Formula, Case, Functional, Remark, Isotropic ⁹¹Zr hyperfine coupling a [MHz]
baddeleyite (zirconium oxide), "Sc-vacancy pair (Sc_Zr–V_O), charge 0, spin 1/2, on the O site with 3 Zr at a mean 2.09 Å, about C1 symmetry, nucleus: Zr with 6 O at 2.04 to 2.26 Å, 3.45 Å from the atom with the most spin", DD-PBE0 on HSE06 geometries, "hardly checked against measurements for such a metal; much of the isotropic part may be the PAW potential's error; the isotropic part is numerically unsure by about 3 MHz; the orbital term is left out, and may be large; the isotropic part lacks core polarization", -37.4